Relaxed structures from a DFT study of As on Si's site next to N on C's site in SiC (P63mc)

They can include metastable forms and reference structures, such as a clean host or a free molecule. Learned potentials proposed many of the starting structures, and made any amorphous part.

A periodic cell (AsC199NSi199, charge +2), relaxed in HSE06:
400
Lattice="15.3642 0 0 -7.6821 13.3058 0 0 0 20.1129" pbc="T T T"
Si -0.001 0 -0.001
Si 3.073 0 -0.001
Si 6.146 0 -0.001
Si 9.219 0 -0.001
Si 12.291 0 -0.002
Si -1.537 2.662 -0.002
Si 1.536 2.662 -0.001
Si 4.609 2.662 -0.001
Si 7.682 2.662 -0.001
Si 10.755 2.661 -0.002
Si -3.073 5.323 -0.002
Si 0 5.323 -0.002
Si 3.073 5.324 -0.001
Si 6.145 5.323 -0.001
Si 9.218 5.323 -0.002
Si -4.61 7.984 -0.002
Si -1.536 7.984 -0.002
Si 1.537 7.984 -0.002
Si 4.609 7.984 -0.001
Si 7.681 7.984 -0.002
Si -6.147 10.645 -0.001
Si -3.073 10.645 -0.001
Si 0.001 10.645 -0.001
Si 3.073 10.645 -0.001
Si 6.145 10.645 -0.002
C 0 0 1.888
C 3.073 0.001 1.888
C 6.145 0.001 1.888
C 9.218 0 1.887
C 12.291 0 1.886
C -1.537 2.662 1.885
C 1.537 2.662 1.887
C 4.609 2.661 1.888
C 7.682 2.662 1.887
C 10.755 2.662 1.885
C -3.073 5.323 1.885
C 0 5.323 1.885
C 3.073 5.323 1.887
C 6.145 5.322 1.887
C 9.218 5.323 1.885
C -4.609 7.984 1.885
C -1.536 7.984 1.885
C 1.536 7.984 1.886
C 4.609 7.984 1.886
C 7.682 7.984 1.886
C -6.146 10.646 1.888
C -3.073 10.645 1.887
C 0 10.646 1.887
C 3.073 10.645 1.886
C 6.145 10.645 1.886
Si -0.001 1.775 2.51
Si 3.073 1.775 2.51
Si 6.147 1.775 2.51
Si 9.219 1.775 2.511
Si 12.291 1.775 2.511
Si -1.537 4.436 2.511
Si 1.536 4.437 2.51
Si 4.609 4.436 2.512
Si 7.683 4.436 2.511
Si 10.755 4.436 2.511
Si -3.073 7.096 2.511
Si 0 7.097 2.511
Si 3.073 7.098 2.512
Si 6.145 7.097 2.512
Si 9.218 7.096 2.511
Si -4.61 9.757 2.51
Si -1.535 9.757 2.51
Si 1.537 9.758 2.512
Si 4.609 9.758 2.512
Si 7.681 9.757 2.511
Si -6.145 12.419 2.511
Si -3.072 12.419 2.51
Si 0 12.419 2.512
Si 3.073 12.419 2.512
Si 6.144 12.419 2.511
C -0.001 1.775 4.406
C 3.073 1.775 4.411
C 6.146 1.775 4.41
C 9.219 1.775 4.406
C 12.291 1.774 4.405
C -1.537 4.436 4.405
C 1.536 4.437 4.405
C 4.609 4.434 4.412
C 7.682 4.436 4.406
C 10.755 4.436 4.405
C -3.073 7.097 4.405
C 0 7.097 4.405
C 3.073 7.097 4.407
C 6.145 7.097 4.406
C 9.218 7.097 4.405
C -4.609 9.757 4.406
C -1.535 9.757 4.405
C 1.536 9.758 4.407
C 4.609 9.758 4.406
C 7.681 9.758 4.406
C -6.143 12.421 4.413
C -3.072 12.419 4.411
C -0.002 12.42 4.412
C 3.072 12.419 4.406
C 6.145 12.419 4.406
Si 3.076 0.002 5.014
Si 6.146 0.002 5.017
Si 9.221 0.002 5.023
Si 12.29 0.001 5.022
Si 15.36 0.001 5.017
Si -1.539 2.663 5.021
Si 1.532 2.666 5.015
Si 4.611 2.662 5.017
Si 7.686 2.664 5.02
Si 10.756 2.663 5.023
Si -3.073 5.323 5.023
Si -0.002 5.324 5.022
Si 3.071 5.325 5.022
Si 6.148 5.324 5.023
Si 9.22 5.323 5.023
Si -4.609 7.981 5.021
Si -1.536 7.982 5.022
Si 1.536 7.984 5.023
Si 4.609 7.984 5.024
Si 7.682 7.983 5.022
Si -3.071 10.639 5.015
Si 0.001 10.643 5.022
Si 3.073 10.645 5.024
Si 6.144 10.644 5.023
Si 9.217 10.641 5.017
C -0.001 0 6.912
C 3.079 0.004 6.94
C 6.143 0.003 6.931
C 9.218 0.001 6.914
C 12.291 0 6.913
C -1.537 2.662 6.912
C 1.535 2.665 6.911
C 4.61 2.658 6.931
C 7.684 2.663 6.912
C 10.755 2.662 6.912
C -3.073 5.323 6.912
C 0 5.323 6.912
C 3.073 5.322 6.914
C 6.146 5.322 6.914
C 9.219 5.323 6.912
C -4.609 7.983 6.912
C -1.536 7.983 6.912
C 1.536 7.984 6.913
C 4.609 7.983 6.913
C 7.682 7.984 6.913
C -6.147 10.644 6.912
C -3.071 10.642 6.911
C -0.001 10.646 6.914
C 3.072 10.645 6.913
C 6.145 10.645 6.913
Si 1.523 0.896 7.504
Si 4.618 0.893 7.488
Si 7.693 0.894 7.533
Si 10.756 0.89 7.538
Si 13.822 0.891 7.535
Si -0.007 3.554 7.535
Si 3.066 3.555 7.532
Si 6.157 3.555 7.533
Si 9.223 3.552 7.538
Si 12.29 3.55 7.539
Si -1.538 6.209 7.538
Si 1.534 6.211 7.538
Si 4.61 6.212 7.539
Si 7.685 6.21 7.538
Si 10.756 6.208 7.539
Si -3.072 8.862 7.535
Si 0 8.868 7.538
Si 3.073 8.871 7.54
Si 6.145 8.87 7.539
Si 9.218 8.864 7.535
Si -4.608 11.517 7.504
Si -1.534 11.523 7.532
Si 1.538 11.532 7.539
Si 4.608 11.532 7.539
Si 7.677 11.529 7.534
C 1.526 0.909 9.419
N 4.635 0.902 9.421
C 7.668 0.895 9.429
C 10.751 0.89 9.432
C 13.831 0.891 9.431
C -0.002 3.548 9.431
C 3.078 3.53 9.43
C 6.145 3.533 9.429
C 9.219 3.549 9.433
C 12.291 3.549 9.433
C -1.537 6.21 9.432
C 1.537 6.205 9.432
C 4.61 6.207 9.433
C 7.682 6.206 9.432
C 10.755 6.21 9.433
C -3.074 8.87 9.431
C -0.003 8.874 9.432
C 3.072 8.871 9.433
C 6.146 8.87 9.433
C 9.223 8.872 9.431
C -4.596 11.513 9.419
C -1.55 11.546 9.43
C 1.534 11.534 9.433
C 4.609 11.533 9.433
C 7.683 11.533 9.432
Si 1.526 2.697 10.07
Si 4.616 2.712 10.067
Si 7.693 2.668 10.063
Si 10.756 2.663 10.057
Si 13.822 2.665 10.059
Si -3.073 5.323 10.057
Si -0.003 5.328 10.057
Si 3.075 5.332 10.058
Si 6.146 5.329 10.057
Si 9.221 5.323 10.057
Si -1.533 7.979 10.057
Si 1.538 7.985 10.056
Si 4.608 7.985 10.056
Si 7.678 7.98 10.056
Si 10.755 7.977 10.059
Si -3.047 10.618 10.07
Si 0.009 10.642 10.058
Si 3.073 10.643 10.056
Si 6.136 10.64 10.057
Si 9.189 10.624 10.066
As -4.64 13.289 10.072
Si -1.489 13.287 10.067
Si 1.542 13.303 10.057
Si 4.604 13.304 10.056
Si 7.649 13.291 10.066
C 0 0.002 11.941
C 6.134 0.008 11.927
C 9.216 0.003 11.939
C 12.291 0.002 11.94
C 4.61 2.647 11.927
C -1.537 2.662 11.941
C 1.535 2.662 11.943
C 7.683 2.662 11.942
C 10.755 2.662 11.941
C -3.073 5.323 11.941
C -0.001 5.323 11.941
C 3.073 5.32 11.939
C 6.147 5.32 11.939
C 9.219 5.323 11.941
C -4.609 7.983 11.941
C -1.537 7.983 11.941
C 1.535 7.983 11.94
C 4.609 7.983 11.94
C 7.683 7.983 11.94
C -6.144 10.645 11.941
C -3.073 10.643 11.943
C -0.002 10.646 11.939
C 3.072 10.646 11.94
C 6.145 10.645 11.941
C 3.085 0.007 11.968
Si -0.009 1.779 12.579
Si 3.068 1.807 12.593
Si 6.156 1.781 12.579
Si 9.223 1.776 12.576
Si 12.289 1.775 12.575
Si -1.539 4.437 12.575
Si 1.532 4.446 12.578
Si 4.611 4.445 12.572
Si 7.686 4.439 12.576
Si 10.756 4.436 12.574
Si -3.072 7.094 12.575
Si 0 7.097 12.574
Si 3.073 7.1 12.573
Si 6.145 7.098 12.573
Si 9.218 7.095 12.575
Si -4.61 9.749 12.579
Si -1.53 9.75 12.578
Si 1.539 9.756 12.573
Si 4.607 9.757 12.574
Si 7.674 9.752 12.577
Si -6.176 12.402 12.589
Si -3.047 12.398 12.593
Si 0.009 12.416 12.572
Si 3.073 12.418 12.573
Si 6.136 12.416 12.577
C 0 1.775 14.463
C 3.073 1.774 14.464
C 6.145 1.774 14.46
C 9.218 1.775 14.462
C 12.291 1.775 14.463
C -1.537 4.436 14.463
C 1.536 4.435 14.463
C 4.609 4.431 14.457
C 7.682 4.436 14.462
C 10.755 4.436 14.463
C -3.073 7.097 14.463
C 0 7.097 14.462
C 3.073 7.096 14.461
C 6.145 7.096 14.461
C 9.218 7.097 14.463
C -4.609 9.758 14.463
C -1.537 9.758 14.463
C 1.536 9.758 14.461
C 4.609 9.758 14.462
C 7.682 9.758 14.462
C -6.142 12.421 14.462
C -3.073 12.42 14.464
C -0.004 12.421 14.457
C 3.072 12.419 14.461
C 6.146 12.419 14.462
Si 3.074 0.001 15.094
Si 6.149 0.003 15.092
Si 9.22 0.002 15.086
Si 12.29 0.002 15.088
Si 15.36 0.003 15.09
Si 1.531 2.665 15.092
Si 4.613 2.664 15.092
Si 7.686 2.664 15.088
Si 10.756 2.663 15.088
Si 13.825 2.663 15.089
Si -3.074 5.322 15.088
Si -0.002 5.324 15.088
Si 3.072 5.324 15.087
Si 6.147 5.323 15.086
Si 9.22 5.323 15.088
Si -1.537 7.981 15.088
Si 1.536 7.984 15.087
Si 4.609 7.984 15.087
Si 7.682 7.982 15.088
Si 10.755 7.98 15.089
Si -3.072 10.639 15.092
Si 0.001 10.644 15.087
Si 3.073 10.645 15.087
Si 6.144 10.644 15.088
Si 9.218 10.64 15.09
C 0.001 0 16.97
C 3.073 0.001 16.971
C 6.145 0.001 16.971
C 9.217 0 16.969
C 12.291 0 16.97
C -1.536 2.661 16.971
C 1.537 2.661 16.971
C 4.609 2.661 16.971
C 7.681 2.661 16.97
C 10.755 2.661 16.97
C -3.073 5.323 16.971
C 0 5.323 16.971
C 3.074 5.322 16.969
C 6.145 5.322 16.969
C 9.218 5.323 16.97
C -4.609 7.984 16.971
C -1.536 7.984 16.971
C 1.537 7.984 16.97
C 4.609 7.984 16.97
C 7.682 7.984 16.97
C -6.146 10.646 16.97
C -3.073 10.646 16.971
C 0 10.646 16.969
C 3.073 10.645 16.97
C 6.145 10.645 16.97
Si 1.535 0.888 17.602
Si 4.61 0.888 17.603
Si 7.683 0.888 17.601
Si 10.755 0.887 17.6
Si 13.826 0.888 17.601
Si -0.001 3.55 17.601
Si 6.147 3.55 17.601
Si 9.219 3.549 17.601
Si 12.291 3.549 17.601
Si 3.073 3.55 17.602
Si -1.537 6.21 17.601
Si 1.536 6.21 17.6
Si 4.609 6.21 17.6
Si 7.682 6.21 17.6
Si 10.755 6.209 17.601
Si -3.073 8.87 17.601
Si 0 8.871 17.6
Si 3.073 8.871 17.6
Si 6.145 8.871 17.6
Si 9.218 8.87 17.601
Si -4.61 11.531 17.602
Si -1.535 11.531 17.602
Si 1.537 11.532 17.6
Si 4.609 11.532 17.6
Si 7.681 11.531 17.601
C 1.537 0.887 19.492
C 4.609 0.887 19.492
C 7.682 0.887 19.492
C 10.754 0.887 19.491
C 13.828 0.887 19.491
C 0 3.548 19.492
C 3.073 3.549 19.492
C 6.145 3.548 19.492
C 9.218 3.548 19.491
C 12.291 3.548 19.491
C -1.536 6.21 19.491
C 1.537 6.21 19.491
C 4.609 6.21 19.491
C 7.681 6.21 19.491
C 10.755 6.21 19.491
C -3.073 8.871 19.492
C 0 8.872 19.491
C 3.073 8.871 19.491
C 6.145 8.871 19.491
C 9.218 8.871 19.491
C -4.609 11.532 19.492
C -1.536 11.532 19.492
C 1.536 11.532 19.491
C 4.609 11.532 19.491
C 7.682 11.532 19.491

A periodic cell (AsC199NSi199, charge +1, net moment 1 μB), relaxed in HSE06:
400
Lattice="15.3642 0 0 -7.6821 13.3058 0 0 0 20.1129" pbc="T T T"
Si 0 0 0.001
Si 3.073 0 0.001
Si 6.145 0 0
Si 9.218 0 -0.001
Si 12.291 0 -0.001
Si -1.537 2.661 0
Si 1.537 2.661 0.003
Si 4.608 2.661 0.003
Si 7.682 2.661 0
Si 10.755 2.661 -0.001
Si -3.073 5.322 -0.002
Si 0 5.323 0
Si 3.073 5.324 0
Si 6.146 5.323 0
Si 9.218 5.322 -0.002
Si 1.536 7.984 -0.002
Si 4.609 7.984 -0.002
Si -6.146 10.645 -0.001
Si -3.073 10.645 -0.001
C -1.536 2.659 1.886
C 1.538 2.658 1.891
C 4.607 2.658 1.891
C 7.682 2.659 1.886
C 10.755 2.659 1.885
C -3.073 5.32 1.885
C 0 5.32 1.886
C 3.073 5.322 1.886
C 6.145 5.32 1.886
C 9.218 5.32 1.885
C -1.536 7.981 1.884
C 1.537 7.983 1.885
C 4.609 7.983 1.885
C 7.681 7.981 1.884
C 10.755 7.981 1.884
C -6.146 10.643 1.887
C -3.073 10.643 1.887
C 0 10.643 1.884
C 3.073 10.644 1.884
C 6.145 10.643 1.884
C -7.681 13.304 1.888
C -4.609 13.303 1.889
C -1.538 13.304 1.888
C 1.536 13.304 1.885
C 4.609 13.304 1.885
Si 0 1.773 2.514
Si 3.073 1.768 2.52
Si 6.146 1.773 2.514
Si 9.218 1.772 2.513
Si 12.291 1.772 2.513
Si -1.536 4.433 2.513
Si 1.537 4.434 2.513
Si 4.608 4.434 2.513
Si 7.682 4.433 2.513
Si 10.755 4.433 2.512
Si -3.072 7.093 2.511
Si 0.001 7.094 2.511
Si 3.073 7.096 2.512
Si 6.144 7.094 2.511
Si 9.218 7.093 2.511
Si -4.609 9.753 2.51
Si -1.535 9.754 2.51
Si 1.537 9.756 2.512
Si 4.609 9.756 2.512
Si 7.68 9.754 2.51
Si -6.145 12.416 2.515
Si -3.074 12.416 2.515
Si 0 12.417 2.512
Si 3.073 12.417 2.512
Si 6.145 12.417 2.512
C 0.001 1.771 4.408
C 3.073 1.76 4.422
C 6.145 1.771 4.408
C 9.218 1.772 4.406
C 12.292 1.772 4.406
C -1.535 4.432 4.406
C 1.538 4.431 4.406
C 4.607 4.431 4.406
C 7.681 4.432 4.406
C 10.755 4.432 4.405
C -3.072 7.091 4.404
C 0.002 7.092 4.404
C 3.073 7.095 4.405
C 6.143 7.092 4.404
C 9.217 7.091 4.404
C -4.609 9.751 4.404
C -1.534 9.751 4.403
C 1.537 9.756 4.405
C 4.609 9.756 4.405
C 7.679 9.751 4.403
C -6.145 12.412 4.414
C -3.074 12.412 4.414
C 0 12.416 4.406
C 3.073 12.417 4.406
C 6.146 12.416 4.406
Si 1.536 2.659 5.025
Si 4.609 2.659 5.025
Si 7.682 2.659 5.025
Si 10.755 2.658 5.025
Si 13.827 2.659 5.025
Si 0.001 5.319 5.024
Si 3.073 5.321 5.025
Si 6.144 5.319 5.024
Si 9.218 5.317 5.024
Si 12.292 5.317 5.024
Si -1.534 7.976 5.021
Si 1.537 7.981 5.024
Si 4.608 7.981 5.024
Si 7.679 7.976 5.021
Si 10.755 7.975 5.021
Si -3.069 10.633 5.016
Si 0.001 10.641 5.023
Si 3.073 10.643 5.025
Si 6.144 10.641 5.023
Si 9.214 10.633 5.016
Si -4.609 13.289 5.042
Si -1.535 13.304 5.023
Si 1.537 13.304 5.024
Si 4.609 13.304 5.024
Si 7.68 13.304 5.023
C -1.535 2.658 6.914
C 1.539 2.659 6.915
C 4.607 2.659 6.915
C 7.68 2.658 6.914
C 10.755 2.657 6.913
C 0.003 5.318 6.911
C 3.073 5.322 6.913
C 6.142 5.318 6.911
C 9.217 5.316 6.912
C 12.293 5.316 6.912
C -1.531 7.972 6.908
C 1.537 7.982 6.912
C 4.609 7.982 6.912
C 7.677 7.972 6.908
C 10.755 7.972 6.91
C -3.065 10.624 6.906
C -0.001 10.642 6.913
C 3.073 10.644 6.913
C 6.147 10.642 6.913
C 9.21 10.624 6.906
C -7.682 13.303 6.914
C -1.537 13.303 6.914
C 1.536 13.303 6.912
C 4.61 13.303 6.912
C -4.609 13.268 6.971
Si 1.529 0.889 7.528
Si 4.616 0.889 7.527
Si 7.685 0.886 7.539
Si 10.755 0.884 7.54
Si 13.825 0.886 7.539
Si -0.001 3.549 7.541
Si 6.147 3.549 7.541
Si 9.219 3.543 7.541
Si 12.291 3.543 7.541
Si 3.073 3.552 7.541
Si -1.534 6.2 7.539
Si 1.536 6.21 7.541
Si 4.609 6.21 7.541
Si 7.679 6.2 7.539
Si 10.755 6.197 7.539
Si -3.067 8.845 7.534
Si 9.213 8.845 7.534
Si 0 8.866 7.538
Si 3.073 8.87 7.54
Si 6.145 8.866 7.538
Si -4.609 11.455 7.519
Si -1.537 11.527 7.53
Si 1.536 11.53 7.539
Si 4.61 11.53 7.539
Si 7.683 11.527 7.53
N -4.609 11.186 9.301
C 1.489 0.95 9.432
C 4.657 0.95 9.432
C 7.68 0.885 9.433
C 10.755 0.883 9.433
C 13.83 0.885 9.433
C 9.218 3.541 9.434
C 12.292 3.541 9.434
C -0.008 3.561 9.435
C 3.073 3.563 9.437
C 6.153 3.561 9.435
C -1.535 6.199 9.432
C 1.534 6.216 9.434
C 4.611 6.216 9.434
C 7.681 6.199 9.432
C 10.755 6.191 9.431
C -3.061 8.826 9.428
C 9.206 8.826 9.428
C -0.004 8.87 9.432
C 3.073 8.874 9.433
C 6.149 8.87 9.432
C -1.577 11.532 9.425
C 1.527 11.532 9.432
C 4.618 11.532 9.432
C 7.722 11.532 9.425
Si -3.074 10.578 10.026
Si 9.219 10.578 10.027
Si 9.22 -0.001 10.056
Si 12.29 -0.001 10.056
As 3.073 0.123 10.116
Si -1.537 2.663 10.058
Si 1.527 2.716 10.072
Si 4.618 2.716 10.072
Si 7.683 2.663 10.058
Si 10.755 2.657 10.056
Si -0.002 5.331 10.058
Si 3.073 5.34 10.059
Si 6.147 5.331 10.058
Si 9.217 5.313 10.055
Si 12.293 5.313 10.055
Si -1.527 7.963 10.055
Si 1.536 7.989 10.055
Si 4.609 7.989 10.055
Si 7.672 7.963 10.055
Si 10.755 7.956 10.052
Si -0.011 10.642 10.052
Si 3.073 10.646 10.054
Si 6.156 10.642 10.052
Si -1.519 13.301 10.065
Si 7.665 13.301 10.065
C 0.003 0.005 11.943
C 6.142 0.005 11.943
C 9.217 0.003 11.941
C 12.292 0.003 11.941
C -1.536 2.664 11.943
C 7.681 2.664 11.943
C 10.755 2.661 11.942
C -3.073 5.321 11.941
C -0.002 5.331 11.944
C 3.073 5.333 11.945
C 6.148 5.331 11.944
C 9.218 5.321 11.941
C -1.539 7.986 11.939
C 1.535 7.99 11.941
C 4.611 7.99 11.941
C 7.684 7.986 11.939
C 10.755 7.98 11.938
C 3.073 10.65 11.939
C -6.124 10.656 11.908
C -3.095 10.656 11.908
C -0.007 10.65 11.936
C 6.152 10.65 11.936
C 3.073 0.044 12.028
C 1.534 2.679 11.952
C 4.611 2.679 11.952
Si -0.002 1.784 12.579
Si 3.073 1.83 12.61
Si 6.147 1.784 12.579
Si 9.219 1.777 12.573
Si 12.291 1.777 12.573
Si -1.537 4.439 12.574
Si 7.682 4.439 12.574
Si 10.755 4.435 12.572
Si 1.533 4.455 12.581
Si 4.612 4.455 12.581
Si -3.073 7.094 12.571
Si -0.001 7.104 12.574
Si 3.073 7.107 12.573
Si 6.146 7.104 12.574
Si 9.218 7.094 12.571
Si -4.609 9.752 12.568
Si -1.541 9.761 12.559
Si 1.535 9.763 12.569
Si 4.61 9.763 12.569
Si 7.687 9.761 12.559
Si -6.161 12.416 12.584
Si -3.057 12.416 12.584
Si 0.003 12.422 12.573
Si 3.073 12.422 12.572
Si 6.143 12.422 12.573
C 0.002 1.779 14.467
C 3.073 1.793 14.485
C 6.143 1.779 14.467
C 9.218 1.777 14.463
C 12.292 1.777 14.463
C -1.536 4.438 14.464
C 1.535 4.445 14.469
C 4.61 4.445 14.469
C 7.681 4.438 14.464
C 10.755 4.437 14.462
C -3.074 7.098 14.461
C -0.001 7.103 14.463
C 3.073 7.104 14.464
C 6.147 7.103 14.463
C 9.219 7.098 14.461
C -4.609 9.76 14.456
C -1.543 9.764 14.451
C 1.534 9.763 14.46
C 4.611 9.763 14.46
C 7.689 9.764 14.452
C -6.145 12.421 14.464
C -3.074 12.421 14.464
C -0.002 12.423 14.461
C 3.073 12.423 14.462
C 6.147 12.423 14.461
Si -0.002 0.005 15.089
Si 3.073 0.009 15.09
Si 6.148 0.005 15.089
Si 9.219 0.004 15.086
Si 12.291 0.004 15.086
Si -1.538 2.665 15.088
Si 1.532 2.674 15.098
Si 4.613 2.674 15.098
Si 7.683 2.665 15.088
Si 10.755 2.664 15.086
Si -3.074 5.324 15.085
Si -0.003 5.329 15.089
Si 3.073 5.331 15.091
Si 6.148 5.329 15.089
Si 9.219 5.324 15.085
Si -4.609 7.984 15.084
Si -1.539 7.988 15.082
Si 1.535 7.989 15.085
Si 4.61 7.989 15.085
Si 7.684 7.988 15.082
Si -6.144 10.645 15.087
Si -3.075 10.645 15.087
Si -0.003 10.648 15.082
Si 3.073 10.649 15.083
Si 6.148 10.648 15.081
C 0.001 0.002 16.971
C 3.073 0.003 16.972
C 6.145 0.002 16.971
C 9.218 0.002 16.97
C 12.292 0.002 16.97
C -1.536 2.663 16.972
C 1.534 2.666 16.978
C 4.611 2.666 16.978
C 7.682 2.663 16.972
C 10.755 2.663 16.97
C -3.073 5.324 16.97
C -0.001 5.326 16.973
C 3.073 5.326 16.974
C 6.146 5.326 16.973
C 9.219 5.324 16.97
C -4.609 7.986 16.968
C -1.538 7.987 16.967
C 1.536 7.987 16.97
C 4.609 7.987 16.97
C 7.683 7.987 16.967
C -6.145 10.647 16.969
C -3.074 10.647 16.969
C -0.002 10.647 16.967
C 3.073 10.647 16.968
C 6.148 10.647 16.967
Si 1.536 0.891 17.603
Si 4.61 0.891 17.603
Si 7.682 0.889 17.601
Si 10.755 0.888 17.599
Si 13.827 0.889 17.601
Si 9.219 3.55 17.6
Si 12.291 3.55 17.6
Si -0.002 3.552 17.605
Si 3.073 3.553 17.605
Si 6.148 3.552 17.605
Si -1.538 6.212 17.599
Si 1.536 6.213 17.601
Si 4.61 6.213 17.601
Si 7.683 6.212 17.599
Si 10.755 6.211 17.599
Si -3.073 8.872 17.599
Si -0.001 8.873 17.598
Si 3.073 8.873 17.599
Si 6.146 8.873 17.598
Si 9.219 8.872 17.599
Si -4.609 11.534 17.601
Si -1.537 11.533 17.6
Si 1.536 11.533 17.597
Si 4.609 11.533 17.597
Si 7.682 11.533 17.6
C 1.537 0.887 19.494
C 4.609 0.887 19.494
C 7.681 0.887 19.492
C 10.755 0.887 19.491
C 13.828 0.887 19.492
C 0 3.549 19.495
C 3.073 3.549 19.495
C 6.146 3.549 19.495
C 9.218 3.548 19.491
C 12.291 3.548 19.491
C -1.537 6.21 19.49
C 1.536 6.21 19.492
C 4.609 6.21 19.492
C 7.682 6.21 19.49
C 10.755 6.209 19.49
C -3.073 8.871 19.49
C -0.001 8.871 19.489
C 3.073 8.871 19.49
C 6.146 8.871 19.489
C 9.219 8.871 19.49
C -4.609 11.532 19.492
C -1.537 11.532 19.491
C 1.536 11.532 19.489
C 4.609 11.532 19.489
C 7.682 11.532 19.491
Si -4.609 7.983 20.11
Si -1.536 7.983 20.111
Si 7.682 7.983 20.111
Si 0 10.645 20.111
Si 3.073 10.645 20.11
Si 6.145 10.645 20.111
